First-principles data

r²SCAN gives BeTiSi (No. 194) a G-modulus of 110 GPa and an E-modulus of 263 GPa. PBE predicts that EuGe (No. 62) has a maximum local magnetic moment of 6.77 μ_B, a magnetization of 1.59 T, a magnitude of the spin polarisation P at the Fermi energy of 84 % and an energy advantage of parallel spin alignment over the best alternative arrangement of 27 meV per magnetic atom. r²SCAN gives HgRbI3 (No. 2) a heat of formation of -0.87 eV per atom. r²SCAN gives USi (Pnma) a crystallographic density Dx of 10.02 g cm⁻³, a cohesive energy (E_coh) of 5.43 eV per atom and a density of states at the Fermi energy of 1.12 per eV per atom. In experiments on USi (ζ, orthorhombic, Pnma), the density is 10.4 g/cm³.